DFT results

| compound | symmetry | case | experimental value | functional | calculated bandgap energy [eV] |
|---|---|---|---|---|---|
| orthorhombic ordered In0.75Ga0.25Sb0.5P0.5 | No. 35 | - | - | DFT-PBEsol | 0.00 |
| trigonal Sn3Ge4C | No. 156 | - | - | DFT (LDA) | 0.00 |
| orthorhombic ordered Sn0.5Ge0.5O2 | No. 65 | +4.5% strain along [100], no Poisson relaxation | - | DFT-PBE | 0.49 |
| trigonal CdBeSeTe | No. 156 | - | - | HSEsol | 1.99 |
| lonsdaleite (C) | No. 194 | - | C (diamond, Fd-3m): band gap = 5.45 eV (298 K) | GW (G₀W₀@PBEsol) | 4.47 |
| monoclinic Cd6Se5Te | No. 8 | +2.25% (010) biaxial strain | - | GLLB-SC | 0.71 |
| trigonal Al3P2As | No. 156 | - | - | PBE0 | 2.77 |
| cubic LaAlO3 | Pm-3m | - | LaAlO3 (perovskite): band gap = 5.6 eV (d-state bandgap) | PBE+D3 | 3.31 |
| tetragonal RbInS2 | No. 122 | - | - | GW (G₀W₀@PBE) | 3.19 |
| Nb3WO8 | P2/m | - | - | WC | 0.00 |
| monoclinic In2GeSiO7 | No. 8 | uniaxially strained by -1% along [100] | - | HSE06@PBE | 4.25 |
| ScAsSe2Te | - | sheet, on the lattice of ScSbSe2Te | - | DFT-PBEsol | 0.31 |